Ga-Zn-O in the amorphous phase (Ga:Zn at. ratio 1:5), Zn atom (bonded to 4 O at 1.95 to 2.02 Å), defect-free, quenched sample 4
functional: r²SCAN with semicore states
remark: such values missed their lab check; a learned potential made the glass
⁶⁷Zn NQCC (C_Q): 16.5 MHz

In-Zn-O in the amorphous phase (In:Zn at. ratio 1:1), Zn atom (bonded to 4 O; 3.32 Å from the defect) at interstitial H (charge -1; as H on metal; nearest metals Zn at 1.7 Å, In at 1.9 Å, Zn at 2.9 Å, Zn at 3.3 Å and Zn at 3.4 Å)
functional: LAK on r²SCAN geometries
remark: such values missed their lab check; a learned potential made the glass; usually not the lowest form at this charge; includes a lasting rearrangement of the glass
⁶⁷Zn NQCC (C_Q): -18.0 MHz

amorphous Ga-Zn oxide (Ga:Zn = 1:1), Zn atom (bonded to 4 O; 2.28 Å from the defect) at interstitial H (charge -1; as a hydroxyl; nearest metals Zn at 2.3 Å, Zn at 2.5 Å, Zn at 2.6 Å, Zn at 2.6 Å and Ga at 2.8 Å)
functional: DFT (r2SCAN)
remark: such values missed their lab check; a learned potential made the glass; metals trap two of the electrons
⁶⁷Zn NQCC (C_Q): -18.0 MHz
electric field gradient asymmetry parameter: 0.83

amorphous In-Ga-Zn oxide (In:Ga:Zn = 2:1:3), Zn atom (bonded to 4 O; 3.89 Å from the defect) at an O vacancy (charge +2; the missing O was bonded to 2 In and 1 Zn; nearest metals Zn at 2.3 Å, In at 2.3 Å, In at 2.8 Å, In at 3.1 Å and In at 3.2 Å)
functional: HSE06 on r²SCAN geometries
remark: such values missed their lab check; a learned potential made the glass
⁶⁷Zn NQCC (C_Q): 10.0 MHz

amorphous Ga-Zn oxide (Ga:Zn = 2:1), Zn atom (bonded to 4 O; 3.48 Å from the defect) at an O vacancy holding one H (charge +1; as H on metal; the missing O was bonded to 2 Ga and 1 Zn; nearest metals Ga at 1.6 Å, Zn at 1.9 Å, Ga at 2.1 Å, Zn at 3.4 Å and Zn at 3.7 Å)
functional: LAK on r²SCAN geometries
remark: such values missed their lab check; a learned potential made the glass
⁶⁷Zn NQCC (C_Q): 36.8 MHz

In-Zn-O in the amorphous phase (In:Zn at. ratio 1:5), Zn atom (bonded to 4 O; 2.66 Å from the defect) at interstitial H (charge -1; as H on metal; nearest metals In at 1.8 Å, Zn at 2.7 Å, In at 2.8 Å, Zn at 2.9 Å and Zn at 2.9 Å)
functional: LAK on r²SCAN geometries
remark: such values missed their lab check; a learned potential made the glass; usually not the lowest form at this charge; includes a lasting rearrangement of the glass
⁶⁷Zn NQCC (C_Q): -21.3 MHz

Ga-Zn-O in the amorphous phase (Ga:Zn at. ratio 1:2), Zn atom (bonded to 4 O; to 5 O without the defect; 2.22 Å from the defect) at an O vacancy holding one H (charge +1; as H on metal; the missing O was bonded to 4 Zn; nearest metals Zn at 1.7 Å, Zn at 2.0 Å, Zn at 2.2 Å, Zn at 2.7 Å and Zn at 3.2 Å)
functional: HSE06 on r²SCAN geometries
remark: such values missed their lab check; a learned potential made the glass
⁶⁷Zn NQCC (C_Q): 42.8 MHz

amorphous In-Ga-Zn oxide (In:Ga:Zn = 5:1:6), Zn atom (bonded to 4 O; 2.31 Å from the defect) at interstitial H (charge -1; as a hydroxyl; nearest metals Zn at 2.3 Å, Zn at 2.6 Å, In at 2.7 Å, In at 2.9 Å and In at 2.9 Å)
functional: LAK on r²SCAN geometries
remark: such values missed their lab check; a learned potential made the glass; it may ionize in a larger cell; metals trap two of the electrons, and in HSE06 such forms are almost never as stable as charge +1; includes a lasting rearrangement of the glass
⁶⁷Zn NQCC (C_Q): -18.1 MHz

In-Zn-O in the amorphous phase (In:Zn at. ratio 1:2), Zn atom (bonded to 4 O; 3.57 Å from the defect) at an O vacancy holding two H (charge 0; as two H on metals; the missing O was bonded to 1 In and 3 Zn; nearest metals Zn at 1.8 Å, In at 1.8 Å, Zn at 2.2 Å, Zn at 2.7 Å and In at 3.2 Å)
functional: DFT (r2SCAN)
remark: such values missed their lab check; a learned potential made the glass
⁶⁷Zn NQCC (C_Q): 26.7 MHz
electric field gradient asymmetry parameter: 0.57

In-Zn-O in the amorphous phase (In:Zn at. ratio 1:3), Zn atom (bonded to 4 O at 1.90 to 2.07 Å), defect-free, quenched sample 6
functional: r²SCAN with semicore states
remark: such values missed their lab check; a learned potential made the glass
⁶⁷Zn NQCC (C_Q): -26.6 MHz